DFT results

InGa₃TeSe₃ [Cm, #8], nanosheet, 1 layer thick by HISS (remark: doubtful) -> electron affinity 3.9 eV